First-principles data

monoclinic In4BP5 (space group Cm, monoclinic), +2% equibiaxial strain in (001), other strain components zero by LAK → calculated band gap 0.86 eV